Calculated properties

r2SCAN+rVV10 with HSE06 band edges predicts that a cubic Ta3Al2C(110)/orthorhombic Rb2S5(001) stack (remark: this method failed a lab check: a barrier's change between two metals on one substrate) has an electron Schottky barrier of 1.55 eV and a hole Schottky barrier of 1.21 eV.